DFT results

* Ni2In3(10-10) [P-3m1]/AlN(10-10) [P6_3mc] interface: r²SCAN+rVV10 minimum atom–atom distance between film and substrate 1.97 Å, interface dipole 0.0200 eV
* amorphous Ti2Y2O7 on 4H-SiC: r²SCAN with hybrid band edges (remark: a learned potential made the glass; this method failed a lab check: barrier for electrons) conduction-edge offset (barrier for electrons) -0.299 eV